{"compound": "isolated slab with 8 metal-atom layers built from bulk P42/nmc HfO2 in the (100) orientation", "system": "orientation referred to a 3.6 Å × 3.6 Å × 5.2 Å cell, in-plane strain εxx = εyy = -1.5%, uncovered faces", "method": "LDA on r2SCAN+rVV10 geometries", "remark": "not checked against measurements; the film left that phase as it relaxed, and what it became depends on the search", "excess energy per surface area (mean of both faces, relative to the equally strained crystal) [J/m²]": 1.507, "energy relative to the bulk monoclinic (P21/c) phase without strain [meV per cation]": 528.6, "magnitude of the difference between its faces' vacuum levels [eV]": 0.00}
{"compound": "slab model of the orthorhombic Pca21 ZrO2 (111) surface (free-standing, 5 cation layers)", "system": "polar along c, 1 × (2 N in place of 3 O) on each face of the 46 Å² cell", "method": "r2SCAN+rVV10", "remark": "not checked against measurements; includes the effect of the field from its faces' net charge; it may have no barrier to the lower form; only metastable", "excess energy per surface area (mean of both faces, relative to the crystal and free NH3 and H2O at 0 K) [J/m²]": 3.420, "energy relative to the bulk monoclinic (P21/c) phase and free NH3 and H2O at 0 K [meV per cation]": 1011.5, "energy change from the bare film (per 3 O replaced by 2 N, taking up NH3 and giving off H2O, negative if favorable) [eV]": 5.230, "energy above the lowest structure found for this film [meV per cation]": 4}
{"compound": "slab model of the orthorhombic Pca21 Hf0.5Zr0.5O2 (001) surface (free-standing, 8 cation layers)", "system": "clean slab, c as the polar axis, Hf layers alternating with Zr layers, sides named by the initial, as-cut polarization", "method": "LDA on r2SCAN+rVV10 geometries", "remark": "not checked against measurements; the film left that phase as it relaxed, and what it became depends on the search", "excess energy per surface area (mean of both faces, relative to the crystal) [J/m²]": 2.012, "energy relative to the bulk monoclinic (P21/c) phase [meV per cation]": 459.0, "vacuum level at the polarization's positive face minus that at its negative face [eV]": -0.14}